DFT results

When Al2 Co6 Y3 in Im3̄m, #229 is calculated with r2SCAN, the Al-site V_zz is 1.95 ×10²¹ V/m², the EFG asymmetry parameter η at the Al site is 0.00, the magnitude of the Al quadrupole coupling constant is 6.90 MHz and the frequency of the uppermost Al NQR line is 2.07 MHz.

We ran r2SCAN on Mg1 Rh2 Sb1 in I4/mmm, #139 and found that its Mg-site V_zz is -0.77 ×10²¹ V/m², its EFG asymmetry parameter η at the Mg site is 0.00, its magnitude of the Mg quadrupole coupling constant is 3.72 MHz, its frequency of the uppermost Mg NQR line is 1.12 MHz, its Rh-site V_zz is 2.64 ×10²¹ V/m² and its EFG asymmetry parameter η at the Rh site is 0.00.

When ferrous pyrophosphate in C2/m, #12 is calculated with r²SCAN+U, the Fe-site V_zz is 15.8 ×10²¹ V/m², the EFG asymmetry parameter η at the Fe site is 0.89, the P-site V_zz is 6.54 ×10²¹ V/m² and the EFG asymmetry parameter η at the P site is 0.03.

When Ag2 Cu1 F6 Ga1 in P2₁/c, #14 is calculated with r2SCAN, the Ga-site V_zz is -1.51 ×10²¹ V/m², the EFG asymmetry parameter η at the Ga site is 0.30, the magnitude of the Ga quadrupole coupling constant is 6.24 MHz and the frequency of the uppermost Ga NQR line is 3.17 MHz.